Simulation summary

Mo₆PtAl in Pm3̄, no. 200 / PBEsol+SOC / near-Fermi-level density of states (DOS, window half-width ≈ 0.2 eV) 0.537 states/eV per atom